compound & space group & system & functional & remark & E$_{form}$ [eV] \\
\hline
CrB2 & P63/mmc & neutral B vacancy (site 2 of 3), 48-atom cell, B-rich & MS0 & doubtful: it includes the strain energy of another functional's geometry & 1.52 \\